Computed values

* WMo$_2$Cr$_3$B$_6$ [C2]: DFT-PBEsol bulk modulus 326 GPa
* PdV$_8$ [I4/mmm]: WC DOS within ~0.2 eV of E$_F$ 1.043 states/eV per atom
* CsK$_2$OBr [P4/mmm]: DFT-r2SCAN θ$_D$^el 198.4 K
* ordered Al$_2$As$_{0.5}$Sb$_{0.5}$Bi [P2/m], P = 0.5 GPa: PET-MAD-S 1.6 (machine-learned potential) average volume per atom 23.2 Å³/atom